First-principles data

| formula | space group | case | functional | remark | result |
|---|---|---|---|---|---|
| HfNTa2 | P4/nmm | V_{N}^0 center | r2SCAN meta-GGA | - | total magnetic moment change ΔM upon vacancy formation 0.00 μB |
| MgNaSb | P4/nmm | - | DD-r2SCANH with spin-orbit coupling | - | calculated band gap Eg 1.8 eV |
| AlNaP2S6 | Fdd2 | - | the study of doping limits (r2SCAN, against HSE06's band edges) | - | n-type Fermi-level limit below EC 1.28 eV; E_pin(p-type) − E_VBM 0.78 eV |
| Er2InIr2 | Immm | - | r2SCAN meta-GGA | - | density 13.28 g/cm³; formation energy with respect to competing phases -2 meV atom⁻¹; electronic DOS g(EF) 0.62 per eV per atom |
| orthorhombic InLaO3 | Pnma | - | G0W0 with spin-orbit coupling | - | calculated band gap Eg 4.8 eV |
| Hf3Li4S8 | R-3m | - | r2SCAN+rVV10 | - | atomic volume 18 Å3/atom |
| HgMgTe2 | R3m | gap: HSE06, wavelength: 589, thickness: 500 | HSE06 (with r2SCAN's spin-orbit coupling added) | - | calculated E_gap with SO coupling 0.79 eV; calculated lowest direct gap minus fundamental gap (SOC included) 0.00 eV |
| rhombohedral C60 polymer (C) | R-3m | Fe_{C} center | r2SCAN+rVV10, against HSE06's band edges | - | depth of the donor charge transition level from the CBM 0.68 eV; distance of the deepest charge transition level from the closer band edge 0.64 eV |
| Mn2O(BO3) | P21/c | - | r2SCAN+U | - | magnetic moment 0.0 μ_B/atom |
| CaZnGe | P63/mmc | (10-13) surface | r2SCAN meta-GGA | - | surface energy 1.0 J/m^2 |
| Ge3La3Pt | Imm2 | - | r2SCAN meta-GGA | - | shear elastic modulus 31 GPa; Young's modulus 81 GPa |
| orthorhombic O3PbZr | - | Ge_{O} center | the study of a defect (r2SCAN, along one configuration coordinate) | - | defect luminescence FWHM at room temperature 0.50 eV; defect Huang-Rhys factor S 16.0 |
| Ba3Hf2O7 | I4/mmm | - | a search for surface states (r2SCAN) | - | calculated energy by which filled surface states extend into the bandgap 0.02 eV |
| As7CuIn24Se48 | P1 | - | r2SCAN+rVV10 | - | largest atomic magnetic moment 0.45 μB; μ0M 0.00 T; FM stabilisation energy against the most favourable competing order -6 meV per magnetic atom |
| Mn2VGa | Fm-3m | - | r2SCAN meta-GGA | - | E_form -0.3 eV atom⁻¹ |
| Ag2Bi2Ca(001) slab | P4/nmm | - | r2SCAN+rVV10 | - | workfunction 4.5 eV |
| NiYZn(11-21) slab | P-62m | no spin | r2SCAN meta-GGA | - | surface energy 1.3 J/m^2 |
| F44Pa3RhSr8 | P1 | - | r2SCAN meta-GGA | - | atomic volume 16 Å3/atom |
| Ge2O48PtSi21(101) slab | C2 | - | r2SCAN meta-GGA | may be polar | surface energy 1.3 J/m^2 |
| AlCdSSb | Cc | - | r2SCAN+rVV10 | no self-trapped carrier was found | energy gain upon hole self-trapping 0.00 eV |
| β-MgMoO4 | - | Be_{i} center | r2SCAN, against HSE06's band edges | - | acceptor ionization energy ΔEA from the valence band edge 4.55 eV; distance of the deepest charge transition level from the closer band edge 2.16 eV |
| SrZrO3 | Pnma | - | QSGW | - | minimum direct band gap (QSGW) 7.19 eV |
| AsC3F8N3(001) slab | C2/c | - | r2SCAN+rVV10 | - | surface energy 0.1 J/m^2 |
| Ag18CoN6O18Se5 | P3 | - | r2SCAN meta-GGA | - | E_form -0.1 eV atom⁻¹ |
| AgGaS4Zn2(102) slab | I-42m | - | r2SCAN+rVV10 | - | surface energy 0.7 J/m^2 |
| GaIrO6Sr | P312 | V_{O}^0 center, O-rich | r2SCAN meta-GGA | - | E_f 0.7 eV |
| GeIrNb | Pnma | - | DFT-LDA | - | shear elastic modulus 106 GPa; Young's modulus 279 GPa |
| Ba3N3Os | P6_3/m | - | r2SCAN+rVV10 | - | conduction-band effective mass 1.58 m₀ |
| Cu2K2Te5 | Cmcm | - | r2SCAN+rVV10 | - | density 5.37 g/cm³; formation energy with respect to competing phases 7 meV atom⁻¹; crystal binding energy relative to isolated atoms 3.02 eV atom⁻¹; electronic DOS g(EF) 0.07 per eV per atom |
| Ca6Pd5 | C2/m | - | r2SCAN-L | - | density 4.54 g/cm³; electronic DOS g(EF) 0.34 per eV per atom |
| Se3Si4Te | Pmn2_1 | - | G0W0 from r2SCAN | - | calculated G₀W₀ gap 0.26 eV |
| CaTe4Y2 | P2/m | - | r2SCAN meta-GGA | - | atomic volume 35 Å3/atom |